First-principles data

r2SCAN+D3(BJ) run on NbReS2Se2 (space group P-6m2), -2% uniaxial strain along [1-100] finished: unit-cell edge length a = 3.310 angstrom, unit-cell edge length c = 12.30 angstrom, ρ = 7.015 g/cm^3, mean distance to the closest neighbouring atom = 2.476 angstrom, smallest first-neighbour distance of rhenium = 2.393 angstrom, d_max from Re to its first coordination shell = 2.406 angstrom
PBE+D3(BJ) run on ordered Si1.5Ge1.5N4 (space group R3) finished: volume = 11 A^3/atom
rigid-ion Morse (force field) run on Sr2TiSnO6 (space group P4/mbm) finished: volume = 13 A^3/atom
PET-OMat-S+D3(BJ) (machine-learned potential) run on Ba2ZrTiO6 (space group P4/mmm), ε_[001] = +3%, uniaxial finished: volume = 14 A^3/atom
PBE run on CeYCo4Si4 (space group C2/m), -1% biaxial strain in the (001) plane finished: strain energy Es = 2.745 meV/atom, avg. in-plane stress (+ = tension) = -2.941 GPa
r2SCAN run on cubic Li3Bi finished: computed minimum direct band gap = 1.748 eV
PBE run on Ta5Cr3Al2C6 (space group P3m1), ε_biax = -1.5% in the (0001) plane finished: avg. in-plane stress (+ = tension) = -5.080 GPa
PBE run on ZrNb7N8 (space group C2/m) finished: unit-cell edge length a = 20.74 angstrom, lattice parameter b = 3.115 angstrom, unit-cell edge length c = 5.465 angstrom, ρ = 8.079 g/cm^3, mean distance to the closest neighbouring atom = 2.199 angstrom, angle β between the conventional lattice vectors a and c = 96.33 degrees
PBE run on Ba2BiPbN6 (space group C2/m), same cell size and shape as Ba2BiPbO6 finished: computed band gap = 0.0 eV
LDA run on rutile IrO2 finished: near-Fermi-level density of states (DOS, window half-width ≈ 0.2 eV) = 0.449 states/eV per atom
SCAN run on Bi2S2Te (space group I4/mmm), at 2 gigapascals finished: computed band gap = 0.0 eV
PET-OMat-S (machine-learned potential) run on D022 TaGa3 finished: E_f = -0.2 eV per atom
LDA run on KBiTe2 (space group R-3m) (remark: doubtful) finished: directional harmonic mean hole mass ⟨1/mh*⟩⁻¹ = 0.966 m_0
PBE run on Zr3O (space group R32) finished: computed band gap = 0.0 eV
PBEsol run on Li4NCl (space group R-3m), ε_biax = -3% in the (0001) plane finished: lowest q = 0 optical phonon frequency ν_opt (minus sign if imaginary) = 144.2 1/cm, average electronic part of the relative permittivity = 4.159
PBEsol run on Pb2MoWO8 (space group I-4), -3% axial strain along [110] at fixed cross-section finished: mean distance to the closest neighbouring atom = 1.912 angstrom, smallest first-neighbour distance of lead = 2.531 angstrom, d_max from Pb to its first coordination shell = 2.611 angstrom
EAM (force field) run on Fe12Pt3Pd (space group I4/mmm), ε_[001] = +1%, uniaxial finished: strain energy Es = 0.143 meV/atom, stress along the uniaxial loading direction (positive for tension) = 0.407 GPa
PBE run on CdHgSSe (space group R3m), ε_[0001] = -1%, uniaxial finished: strain energy Es = 0.531 meV/atom, stress along the uniaxial loading direction (positive for tension) = -0.576 GPa
PBE+U run on ScCu2GaO4 (space group P-3m1), ε_[0001] = +0.8%, uniaxial finished: volume = 12 A^3/atom
LDA run on cubic CdSe (space group F-43m) finished: VRH shear modulus G = 16.69 GPa, Young's modulus (Voigt–Reuss–Hill average) = 45.74 GPa, C11 = 71.39 GPa, C12 = 52.54 GPa, C44 = 24.46 GPa [measured: CdSe (F-43m): Young's modulus = 53 GPa (film, on GaSb (211)B substrate, nanoindentation); CdSe (P63mc): shear modulus = 15 GPa (polycrystal, 298 K)]
SevenNet-l3i5 (machine-learned potential) run on TlVO3 (space group Pbcm) (remark: without LO-TO splitting) finished: highest optical phonon frequency at Γ = 939 1/cm
PBE run on GeSi3O8 (space group P-4m2), at 9 GPa finished: volume strain εV = -5.720 %
r2SCAN run on Pb2NiNb2O8 (space group P2_1/m) finished: largest local spin magnetic moment μ_spin = 1.650 Bohr magnetons
PBE run on Mg2ZrTiO6 (space group P4/mmm) (remark: without LO-TO splitting) finished: highest optical phonon frequency at Γ = 872 1/cm